We ran PBEsol+DMFT on the (100) surface of Fe2Ge [I4/mmm] (7.6 Å film) and found that its maximum PM-phase persistent d-shell moment is 2.383 μ_B and its largest instantaneous d-electron local moment is 2.638 μ_B.
We ran PBEsol+DMFT on Pt2Ni5Al7 [P2/m] and found that its maximum PM-phase persistent d-shell moment is 0.044 μ_B, its largest instantaneous d-electron local moment is 0.931 μ_B and its mass enhancement factor is 1.117.
When the (001) facet of VMo2 [C2/m] (8.7 Å thin film) is calculated with PBEsol+DMFT, the maximum PM-phase persistent d-shell moment is 0.213 μ_B, the largest instantaneous d-electron local moment is 1.903 μ_B and the mass enhancement factor is 1.183.
We ran PBEsol+DMFT on Au on the Fe site in B2 iron monoaluminide (substituted fraction x = 1/16) and found that its maximum PM-phase persistent d-shell moment is 0.673 μ_B and its largest instantaneous d-electron local moment is 1.767 μ_B.
When the (10-10) surface of CoV [P63/mmc] (4.1 Å film) is calculated with PBEsol+DMFT, the maximum PM-phase persistent d-shell moment is 0.530 μ_B, the largest instantaneous d-electron local moment is 1.996 μ_B and the mass enhancement factor is 1.537.
We ran PBEsol+DMFT on P on the Te site (next to 1 Pd, 2 Pt and 1 Se) in PtPdTe2Se2 [Pc] (substituted fraction x = 1/8) and found that its maximum PM-phase persistent d-shell moment is 0.052 μ_B and its largest instantaneous d-electron local moment is 0.825 μ_B.
When Fe4PtPd3 [Cmmm] is calculated with PBEsol+DMFT, the maximum PM-phase persistent d-shell moment is 2.756 μ_B and the largest instantaneous d-electron local moment is 2.912 μ_B.
When the (100) facet of B19 TiAu martensite (9.2 Å thin film) is calculated with PBEsol+DMFT, the maximum PM-phase persistent d-shell moment is 0.809 μ_B, the largest instantaneous d-electron local moment is 1.820 μ_B and the mass enhancement factor is 1.650.
When Ni on the Al site (site 2 of 2) in calcium dialuminate [C2/c] (substituted fraction x = 1/16) is calculated with PBEsol+DMFT, the maximum PM-phase persistent d-shell moment is 2.691 μ_B and the largest instantaneous d-electron local moment is 2.737 μ_B.
When CsRb2CrF6 [Fm-3m] is calculated with PBEsol+DMFT, the maximum PM-phase persistent d-shell moment is 2.923 μ_B and the largest instantaneous d-electron local moment is 3.008 μ_B.
When a (110) film of HfPdCu (about 7 Å thick, with Mn for the outermost Cu) is calculated with PBEsol+DMFT, the maximum PM-phase persistent d-shell moment is 3.400 μ_B and the largest instantaneous d-electron local moment is 3.564 μ_B.
We ran PBEsol+DMFT on the (10-10) facet of Fe6Ge2P [P-62m] (10.9 Å thin film) and found that its maximum PM-phase persistent d-shell moment is 2.317 μ_B and its largest instantaneous d-electron local moment is 2.598 μ_B.
We ran PBEsol+DMFT on a neutral Cr antisite on the Cu site in CrPt6Cu [Fm-3m] (supercell of 32 atoms) and found that its maximum PM-phase persistent d-shell moment is 3.611 μ_B and its largest instantaneous d-electron local moment is 3.833 μ_B.
When a neutral As interstitial in CoPd5As [P4/mmm] (28-atom cell) is calculated with PBEsol+DMFT, the maximum PM-phase persistent d-shell moment is 1.896 μ_B and the largest instantaneous d-electron local moment is 2.021 μ_B.
When the (110) facet of TaMn2Si [Fm-3m] (4.1 Å thin film) is calculated with PBEsol+DMFT, the maximum PM-phase persistent d-shell moment is 1.232 μ_B, the largest instantaneous d-electron local moment is 2.268 μ_B and the mass enhancement factor is 2.648.
When TaMnGe [P-62m] is calculated with PBEsol+DMFT, the maximum PM-phase persistent d-shell moment is 1.054 μ_B and the largest instantaneous d-electron local moment is 2.215 μ_B.
We ran PBEsol+DMFT on Te on the Mo site in cubic perovskite BaMoO3 [Pm-3m] (with 25% tellurium) and found that its maximum PM-phase persistent d-shell moment is 1.034 μ_B and its largest instantaneous d-electron local moment is 1.938 μ_B.
We ran PBEsol+DMFT on Al on the Ga site in Mn2Ir2Co2GaSi [P-4m2] (substituted fraction x = 1/4) and found that its maximum PM-phase persistent d-shell moment is 3.602 μ_B and its largest instantaneous d-electron local moment is 3.754 μ_B.
We ran PBEsol+DMFT on Ni5InTe [P4/mmm] and found that its maximum PM-phase persistent d-shell moment is 0.091 μ_B and its largest instantaneous d-electron local moment is 0.995 μ_B.
We ran PBEsol+DMFT on the (100) facet of Mn2CrGeN [I4/mcm] (5.2 Å thin film) and found that its maximum PM-phase persistent d-shell moment is 3.209 μ_B and its largest instantaneous d-electron local moment is 3.437 μ_B.
When a neutral Pd vacancy (site 1 of 4) in Ca2MnPd9 [P4/mmm] (24-atom cell) is calculated with PBEsol+DMFT, the maximum PM-phase persistent d-shell moment is 4.098 μ_B and the largest instantaneous d-electron local moment is 4.170 μ_B.
We ran PBEsol+DMFT on Pd5Cd [C2/m] and found that its maximum PM-phase persistent d-shell moment is 0.070 μ_B, its largest instantaneous d-electron local moment is 0.632 μ_B and its mass enhancement factor is 1.119.
We ran PBEsol+DMFT on Fe3Ge [Pm-3m] and found that its maximum PM-phase persistent d-shell moment is 1.506 μ_B and its largest instantaneous d-electron local moment is 2.176 μ_B.
When Br substituting for B in AlB2-type NbB2 [P6/mmm] (1 in 16) is calculated with PBEsol+DMFT, the maximum PM-phase persistent d-shell moment is 0.110 μ_B and the largest instantaneous d-electron local moment is 1.698 μ_B.